Calculated properties

Compound & Symmetry & Method & Result \\
\hline
Co5Ir4 & I4/mmm & r2SCAN & saturation magnetization 1.22 T; spin polarisation P(E_F) -19 % \\
CuCeAsH & P-3m1, no. 164 & r2SCAN & saturation magnetization 0.18 T; spin polarisation P(E_F) 86 % \\
MgInCr4Se8 & F-43m & r2SCAN & saturation magnetization 0.47 T; spin polarisation P(E_F) 91 % \\
PuU2O6 & Immm, no. 71 & r2SCAN+U & saturation magnetization 0.77 T \\
Co3FeTa2 & R-3m, no. 166 & r2SCAN & saturation magnetization 1.09 T; spin polarisation P(E_F) 3 % \\
Ta2Cr3Fe & R-3m & r2SCAN & saturation magnetization 0.48 T; spin polarisation P(E_F) 22 % \\
VWAs4 & Cm & r2SCAN & saturation magnetization 0.083 T; spin polarisation P(E_F) 24 % \\
GaPtCoTi & F-43m, no. 216 & r2SCAN & saturation magnetization 0.42 T; spin polarisation P(E_F) 92 % \\